Within PBE+D3(BJ), hcp Cu (+1.6% biaxial strain in the (0001) plane) (remark: doubtful) is found to have a mean in-plane normal stress in the tension-positive convention of 5.219 GPa. Sn2CO2 [I-4m2] was studied in LDA+U (remark: doubtful: the gap is so narrow that the bands may be crossed or inverted), where its calculated lowest direct band-gap energy E_dir equals 0.076 eV. Within DFT-PBEsol, CdY₂Se₄ [No. 156] (P3m1 order with 25% unlike pairs) is found to have an average volume per atom of 33 Å^3/atom. NbBa₂ScO₆ [No. 123] (-1.6% biaxial strain in the (001) plane) was studied in DFT (LDA), where its calculated bandgap equals 0.4 eV. Within LAK, ordered Hf₀.₅Zr₀.₅O₂ [No. 18] is found to have an effective mass of electrons of 1.63 m₀. Sn2Zn3SeTe4 [Cm] was studied in PET-MAD-S 1.6 (machine-learned potential), where its average volume per atom equals 32 Å^3/atom. Within GFN1-xTB (tight binding), rutile TiO₂ (+3% biaxial strain in the (110) plane) is found to have a calculated lowest direct band-gap energy E_dir of 1.426 eV. In the lab, unstrained TiO2 (rutile, P42/mnm) shows a smallest direct gap of 3.2 eV. NbCrS₄ [No. 187] was studied in LDA (VWN) (remark: doubtful), where its N(E) within ~0.2 eV of E_F equals 0.488 states/eV per atom. Within DFT-PBE, NbAlO₄ [No. 88] is found to have a formation enthalpy of -2.8 eV atom⁻¹. PdPtFe₂ [No. 47] was studied in DFT-PBEsol, where its lattice parameter a equals 2.678 Å, its unit-cell edge length b equals 3.725 Å, its cell length c equals 5.360 Å, its density equals 12.83 g/cm3 and its mean nearest-neighbour (NN) spacing equals 2.655 Å. Within DFT-r2SCAN, HfY₂GeO₇ [No. 8] (at 7.5 GPa) is found to have a d_max from Ge to its first coordination shell of 1.923 Å and a change in cell volume of -5.234 %. Within DFT-r2SCAN, HfTi2O6 [C2] is found to have a calculated lowest direct band-gap energy E_dir of 4.374 eV.